First-principles data

CaSc<sub>2</sub>Si<sub>2</sub> in No. 139 by DFT-r2SCAN -> net magnetization 0.0 Bohr magnetons per atom
Mg<sub>3</sub>Ga<sub>2</sub>O<sub>4</sub> in No. 11 by DFT-r2SCAN -> atomic volume 11 Å^3/atom
CaMnO<sub>2</sub> in No. 122 by DFT-r2SCAN -> maximum altermagnetic spin splitting 0.04 eV, mean altermagnetic spin-splitting energy ⟨ΔE⟩ 0.007 eV, E(lowest non-altermagnetic order) − E(lowest altermagnetic order) 35.9 meV per magnetic atom
Ni<sub>2</sub>CuSi<sub>2</sub> in No. 166 by DFT-r2SCAN -> formation energy -0.2 eV atom⁻¹
BaMnTaO<sub>5</sub> in No. 12 by r²SCAN+U (remark: the magnetic order is undecided) -> maximum local magnetic moment 4.23 μB, magnetization 0.23 T, ferromagnetic stabilization energy relative to the lowest competing magnetic order -4 meV per magnetic atom
(010) MnRu<sub>3</sub> surface in No. 59 by DFT-r2SCAN -> specific surface energy 2.4 J/m^2
C<sub>2</sub>NF<sub>3</sub> in No. 160, gap: G0W0 by the Bethe-Salpeter equation (on r²SCAN's bands) -> BSE binding energy of the lowest singlet exciton 5.936 eV, energy separation from S<sub>1</sub> to the first bright excitonic state 1446 meV, energy spacing from the lowest singlet exciton (S<sub>1</sub>) to the first nondark one 1446 meV, total oscillator strength f<sub>tot</sub> of the first bright exciton 0.80 per nm³, lowest bright exciton oscillator strength for optimally polarised light 1.2 per nm³, energy of the lowest singlet exciton relative to the lowest triplet 1522.7 meV
TiTaMn<sub>3</sub>Co in No. 186, spin polarisation off by DFT-r2SCAN -> atomic volume 12 Å^3/atom
Mn<sub>9</sub>RuSn<sub>2</sub> in No. 164 by DFT-r2SCAN -> shear modulus μ 45 GPa, Young's modulus of elasticity 114 GPa
(01-12) PtGaAl surface in No. 166 by DFT-r2SCAN -> WF 4.2 eV
iron(III) tantalate in No. 2 by r²SCAN+U+rVV10 -> K<sub>0</sub> 188 GPa
Nb<sub>4</sub>C<sub>3</sub>N in No. 166 by DFT-r2SCAN -> K<sub>0</sub> 307 GPa
SnSiO<sub>4</sub> in No. 4 by r²SCAN+rVV10 -> atomic volume 12 Å^3/atom
MnCrBO<sub>4</sub> in No. 62 by DFT-HSE06 -> maximum local magnetic moment 4.17 μB, magnetization 0.00 T, ferromagnetic stabilization energy relative to the lowest competing magnetic order -53 meV per magnetic atom
Ni<sub>3</sub>RuSb<sub>3</sub> in No. 63 by r²SCAN+rVV10 (remark: the magnetic order is undecided) -> maximum local magnetic moment 0.33 μB, magnetization 0.06 T, magnitude of the spin polarisation of the Fermi-level density of states 10 %, ferromagnetic stabilization energy relative to the lowest competing magnetic order 0.0 meV per magnetic atom
CaIn<sub>2</sub>TiO<sub>6</sub> in No. 146 by DFT-r2SCAN -> computed direct band gap 3.61 eV
Mn2BeAl in F-43m by DFT-r2SCAN -> net magnetization 0.0 Bohr magnetons per atom
TiSn<sub>2</sub> in No. 140 by DFT-r2SCAN -> maximum local magnetic moment 0.66 μB, magnetization 0.00 T, magnitude of the spin polarisation of the Fermi-level density of states 0.00 %, ferromagnetic stabilization energy relative to the lowest competing magnetic order -7.4 meV per magnetic atom
Ru2HfGe in Fm-3m by DFT-r2SCAN -> K<sub>0</sub> 233 GPa
SrCaMoO<sub>5</sub> in No. 139 by DFT-r2SCAN -> atomic volume 15 Å^3/atom
Li<sub>6</sub>Mn<sub>9</sub>Rh<sub>7</sub>O<sub>32</sub> in No. 166 by r²SCAN+U -> atomic volume 11 Å^3/atom
Ge<sub>3</sub>MoN<sub>3</sub> in No. 14 by DFT-r2SCAN -> formation energy -0.2 eV atom⁻¹
W4Si in I4/m, (231) surface by DFT-r2SCAN -> specific surface energy 3.1 J/m^2
AgCuHgSiS<sub>4</sub> in No. 82 by DFT-r2SCAN -> density 5.30 g cm⁻³, signed distance to the hull of all other phases (positive above) 7 meV per atom, atomisation energy per atom 3.42 eV atom⁻¹